First-principles data

PBEsol+DMFT gives NbMnPd14 [P4/mmm] a largest lasting moment of a d shell in the paramagnet of 3.863 μB and a largest instantaneous moment of a d shell of 3.953 μB.
PBEsol+DMFT gives Sn3MoVTe10 [No. 8] a largest lasting moment of a d shell in the paramagnet of 1.185 μB, a largest instantaneous moment of a d shell of 2.198 μB and a mass enhancement of the quasiparticles of 1.488.